Calculated properties

- Ba3TlN(100) surface (C2/m, monoclinic): r²SCAN surface energy 0.3 J/m2
- TiMoTc2(210) surface (Fm-3m, cubic): r2SCAN+rVV10 surface energy 3.7 J/m2
- Mg8Ga16Si7CAs32 (I-42m), (102) surface: r²SCAN surface energy 0.9 J/m2
- Ti3Ni4Ga2(01-11) surface (P-3m1, trigonal), no spin: r²SCAN surface energy 2.1 J/m2
- Sc2O2S(21-30) surface (P63/mmc, hexagonal): r2SCAN+rVV10 surface energy 1.4 J/m2
- ZrPd2P2(10-12) surface (P-3m1, trigonal): r²SCAN surface energy 0.9 J/m2
- TaCo3(0001) surface (R-3m, rhombohedral): r²SCAN surface energy 2.5 J/m2
- LaTiGe3 (P63/mmc), (10-10) surface: r²SCAN surface energy 1.1 J/m2
- B2CS (I-42d), (101) surface: r2SCAN+rVV10 (remark: may be polar) surface energy 2.2 J/m2
- ThSn2(010) surface (Cmcm, orthorhombic): r²SCAN surface energy 1.1 J/m2
- Ho3Cu7Si4(001) surface (C2/m, monoclinic): r²SCAN surface energy 1.4 J/m2
- Mg4Mn5Te3O18(001) surface (P-1, triclinic): r2SCAN+U (remark: may be polar) surface energy 1.1 J/m2
- MnSeO3(110) surface (Pnma, orthorhombic): r²SCAN surface energy 0.4 J/m2
- Ho5Tl2Ga(211) surface (I4/mcm, tetragonal): r²SCAN surface energy 1.1 J/m2
- Cd11V(CN2)12(110) surface (C2/m, monoclinic): r²SCAN (remark: may be polar) surface energy 0.6 J/m2
- RuIn2 (Fddd), (010) surface: r²SCAN surface energy 0.5 J/m2
- Ag3InI6(110) surface (P21, monoclinic): r2SCAN+rVV10 surface energy 0.2 J/m2
- Dy2Ta3Ge4(001) surface (Pnma, orthorhombic): r²SCAN surface energy 1.9 J/m2
- InNbO4(010) surface (C2/m, monoclinic): r²SCAN surface energy 0.8 J/m2
- TiMoTc(001) surface (Cmcm, orthorhombic): r2SCAN+rVV10 surface energy 3.2 J/m2
- V32N3(100) surface (P2/m, monoclinic): r²SCAN surface energy 2.8 J/m2
- Ca3Zr2O7 (Cmcm), (001) surface: r2SCAN+rVV10 surface energy 1.3 J/m2
- CuInSiSe4(101) surface (I-4, tetragonal): r2SCAN+rVV10 (remark: may be polar) surface energy 0.6 J/m2
- K2MoO4(001) surface (C2/m, monoclinic): r²SCAN surface energy 0.2 J/m2